Simulation summary

Within PET-OMAD-S (machine-learned potential), an orthorhombic PtSi(100) slab (13.9 Å film) is found to have a surface energy σ of 1.62 J/m². a B20 CrSi(001) slab (11.4 Å film) was studied in PET-OMat-S (machine-learned potential), where its surface energy σ equals 2.16 J/m². Within PBEsol, a rhombohedral Al1 B1 N1 P1(11-20) slab [R3m] (4.7 Å film) is found to have a surface energy σ of 1.72 J/m². an orthorhombic Ni1 Si1(001) slab [Pmmn] (14.0 Å film) was studied in PBEsol, where its surface energy σ equals 2.12 J/m². Within WC, a cubic Nb1 Ni1 Si1(110) slab [F-43m] (6.0 Å film) (remark: doubtful: it includes the strain energy of another functional's geometry) is found to have a surface energy σ of 2.22 J/m². Within PBEsol, a monoclinic Ge1 N2 Zn1(010) slab [P2_1/c] (15.9 Å film) is found to have a surface energy σ of 1.42 J/m². an orthorhombic Ge2 Li1 N3(110) slab [Cmc2_1] (4.8 Å film) was studied in r2SCAN, where its surface energy σ equals 1.52 J/m². Within PBEsol, a PdCoO2 delafossite(11-20) slab (4.2 Å film) is found to have a surface energy σ of 1.79 J/m². Within r2SCAN, a zinc-blende BN(110) slab (12.8 Å film) (remark: doubtful: it includes the strain energy of another functional's geometry) is found to have a surface energy σ of 2.95 J/m². Within PBEsol, a tetragonal N5 Nb2 Ti3(110) slab [I4/mmm] (6.4 Å film) is found to have a surface energy σ of 1.51 J/m². Within PBEsol, the (11-20) surface of Y2CoAgSb2 [R3m] (9.1 Å film) is found to have a surface energy σ of 1.20 J/m². The (110) surface of AlB2P3 [Cmc21] (15.5 Å film) was studied in LDA (remark: doubtful: it includes the strain energy of another functional's geometry), where its surface energy σ equals 1.36 J/m². Within LDA, an orthorhombic P1 Pd3(010) slab [Pnma] (3.7 Å film) (remark: doubtful: it includes the strain energy of another functional's geometry) is found to have a surface energy σ of 1.92 J/m². Within PET-MAD-S 1.6 (machine-learned potential), a cubic Ir1 Si1(001) slab [P2_13] (9.5 Å film) is found to have a surface energy σ of 1.36 J/m². Within PBE, an α-ZrSi(100) slab (10.4 Å film) (remark: doubtful: it includes the strain energy of another functional's geometry) is found to have a surface energy σ of 2.36 J/m². Within MEAM (force field), a Rh(311) slab (9.1 Å film) is found to have a surface energy σ of 2.95 J/m².